Calculated properties

rhombohedral Gd1 Sb1 Te3 [No. 160]; HSE06+D3; four-phonon scattering fraction for heat-carrying phonons at 300 K (BTE, HSE06): 5.8 %; thermal-conductivity-weighted median phonon mean free path at 300 K from HSE06 BTE calculations: 31.3 nm
orthorhombic Cu1 Ga1 Se1 Te1 [No. 24], temperature: 300; Boltzmann equation in r²SCAN; direction-averaged lattice contribution to the thermal conductivity at 300 K from Boltzmann transport theory at the r2SCAN level: 6.62 W/m-K; lattice thermal conductivity along the least conductive direction at 300 K (BTE, r2SCAN): 6.40 W/m-K; r2SCAN Boltzmann-transport lattice thermal conductivity anisotropy (highest/lowest direction) at 300 K: 1.09; mean fractional phonon linewidth ⟨Γ/ω⟩ at T = 300 K from r²SCAN: 1.7 %
Zr5CuPb3 [P63/mcm]; r2SCAN; ΔHf: -0.39 eV atom⁻¹
cubic manganese nickel arsenide MnNi2As [No. 225], double counting: fixed, bands: r2scan, kelvin: 600, wavelength: 5000; r²SCAN+DMFT at 600 K with no U on the anions and a fixed double counting; energy gap of the paramagnetic phase in the DMFT optical-response calculation: 0.0 eV; DMFT reflectance at 5000 nm: 85 %; DMFT absorption coefficient at 5000 nm: 29.6 per μm; ∫σ_DMFT(ω)dω/∫σ_band(ω)dω for ħω below 0.5 eV: 62 %; DMFT solar absorptance of a flat surface: 42.6 %; T_vis of a 10 nm metal film from DMFT: 25 %
monoclinic copper mercury indium selenide CuHg2InSe4 [No. 8]; Boltzmann equation in r²SCAN+rVV10; coherence fraction κC/(κP + κC) at 300 K from r2SCAN BTE calculations: 17.03 %; ⟨Γ/ω⟩ (phonon BTE, r2SCAN, 300 K): 6.96 %
Li5InS4 [Pmmn]; r²SCAN+rVV10; bulk modulus K: 37 GPa
Cr3C2 [Pnma]; r2SCAN; net magnetization: 0.00 Bohr magnetons per atom
monoclinic Fe1 O10 P2 Ti2 [No. 14], element: Fe; PBEsol+U+V (U and V by linear response); Eg (PBEsol+U+V): 4.49 eV
orthorhombic Ba2AuCd5 intermetallic [No. 38]; r2SCAN; net magnetization: 0.00 Bohr magnetons per atom
tetragonal scheelite bismuth vanadate(114) surface; r²SCAN+rVV10; E_surf: 0.70 J m⁻²
Rh3Sb [Pmmn]; r2SCAN (remark: the magnetic order is undecided); largest atom-resolved magnetic moment: 0.36 μ_B; magnetization: 0.14 T; magnitude of the spin polarisation P at the Fermi energy: 20 %; ferromagnetic stabilization energy relative to the lowest competing magnetic order: 0.0 meV per magnetic atom
rhombohedral magnesium mercury telluride MgHgTe2 [No. 160], temperature: 300, mass of: Mg, mass: 200.6; Boltzmann equation in r²SCAN+rVV10, with Mg's mass set to 200.6; off-diagonal share of the phonon thermal conductivity at 300 K from r2SCAN Boltzmann transport with one atomic species assigned a different mass: 4.00 %; Γ_4ph/Γ_total of heat-carrying phonons at 300 K (r2SCAN, BTE, mass of one element changed): 46.0 %; mean free path Λ50 at which the normalized cumulative κ_lat reaches 0.5 (r²SCAN BTE, one element's mass modified, T = 300 K): 23.8 nm; lattice thermal conductivity along the a axis at 300 K from the Boltzmann transport equation in r2SCAN with the atomic mass of one element changed: 1.52 W/m-K; κl,b (300 K, BTE, r2SCAN, mass substitution on one element): 1.52 W/m-K; c-axis lattice thermal conductivity at 300 K from the Boltzmann transport equation in r2SCAN with the atomic mass of one element altered: 1.45 W/m-K